First-principles data

| Formula | Case | Method | Remark | log10 of the reactive sticking coefficient at 300 °C, neglecting site blocking by the layer |
|---|---|---|---|---|
| reaction Ir(EtCp)(cod)* → Ir(cod)* + (EtCp)* on Ir(211) precovered with 7.7 NH per nm² | 1.82 nm² cell, cod: 1,5-cyclooctadiene | harmonic transition-state theory on RPBE//rev-vdW-DF2 | the saddle has no imaginary mode on a rigid slab; any barrier to entering the layer is left out; DFT didn't follow the whole path; may be too fast, as any rise to the separated fragments isn't counted | -26.6 |